Computed values

Q: What does GGA-PBEsol give for cubic Pd$_3$Si (Pm$\bar{3}$m) (with the lattice vectors of Ni$_3$Si)?
A: The average DOS within approximately ±0.2 eV of the Fermi level is 0.248 states/eV per atom, the Fermi velocity averaged over the Fermi surface is 3.426 10⁵ m/s, the Hill-averaged shear modulus G$_H$ is 229.7 GPa, the modulus of elasticity (Hill average) is 626.2 GPa, the c$_{11}$ is 949.5 GPa and the c$_{12}$ is 670.2 GPa.

Task: estimate the HSE06+D3 result for ScBiH2ClI3 (P3m1).
Answer: calculated band gap 1.19 eV

Q: What does rVV10 give for Hf2Br5Cl (Amm2) (remark: doubtful: this method may have relaxed the cell to another structure than the given one)?
A: The bulk modulus B is 19 GPa.

Task: estimate the RPA@r2SCAN result for trigonal ordered Mg$_{0.5}$Cd$_{0.5}$S (P3m1) (remark: doubtful: it includes the strain energy of another functional's geometry).
Answer: formation energy from the elements -1.32 eV per atom